First-principles data

HfRhPdSn in F-43m, (110) surface, 9.2 Å film
functional: DFT-HSE06
electronic density of states near the Fermi level (within about 0.2 eV): 0.467 states/eV per atom

AgInBi(001) slab in No. 71, 5.9 Å film
functional: DFT (LDA)
electronic density of states near the Fermi level (within about 0.2 eV): 0.823 states/eV per atom

Hf2CoNi6(001) slab in No. 12, 5.9 Å film
functional: DFT-PBEsol
electronic density of states near the Fermi level (within about 0.2 eV): 1.163 states/eV per atom
near-EF spin polarization: -36.79 %
largest single-site spin moment (m_max): 0.892 μ_B

polonium(0001) slab in No. 166, 12.6 Å film
functional: HSE12
remark: doubtful
electronic density of states near the Fermi level (within about 0.2 eV): 0.648 states/eV per atom

K2AgNiBr6 in No. 148
functional: mBEEF
electronic density of states near the Fermi level (within about 0.2 eV): 0.137 states/eV per atom
near-EF spin polarization: 99.96 %
largest single-site spin moment (m_max): 1.164 μ_B

Au3Ag4In2 in C2/m
functional: DFT-HSE06
electronic density of states near the Fermi level (within about 0.2 eV): 0.263 states/eV per atom

Ta7Mo, (100) film, about 9 Å thick ({110} on the underlying cubic axes), with Mn for the outermost Mo
functional: DFT-HSE06
electronic density of states near the Fermi level (within about 0.2 eV): 0.798 states/eV per atom

FeCo3Ga2 in No. 123
functional: DFT-PBEsol
electronic density of states near the Fermi level (within about 0.2 eV): 0.462 states/eV per atom
near-EF spin polarization: 14.41 %
polycrystalline shear modulus in the Voigt-Reuss-Hill approximation: 85.10 GPa
isotropic Young's modulus in the Voigt–Reuss–Hill (VRH) scheme: 224.2 GPa
C11: 264.3 GPa
C12: 180.4 GPa

Nb3WMo2(010) slab in No. 8, 9.6 Å film
functional: optB88-vdW
electronic density of states near the Fermi level (within about 0.2 eV): 1.081 states/eV per atom

CaZrP(100) slab in No. 129, 10.3 Å film
functional: MGGAC
electronic density of states near the Fermi level (within about 0.2 eV): 0.532 states/eV per atom

YIr2P2(100) slab in No. 129, 8.2 Å film
functional: DFT-HSE06
electronic density of states near the Fermi level (within about 0.2 eV): 0.228 states/eV per atom

Ag2Cu7Al3(010) slab in No. 44, 11.1 Å film
functional: DFT-PBEsol
remark: doubtful
electronic density of states near the Fermi level (within about 0.2 eV): 0.301 states/eV per atom